First-principles data

Q: What does r²SCAN give for C on Si's site near the interface of nitrided SiO2 on the polar faces of 4H-SiC (3.2 Å into 4H-SiC from interface 1, Si face (0001) of 4H-SiC against nitrided SiO₂) (remark: one site in one model; shallow levels aren't counted)?
A: The thermodynamically stable charge state with EF at the 4H-SiC valence band maximum is 1 e and the lowest-formation-energy charge state at the 4H-SiC conduction band minimum is -1 e.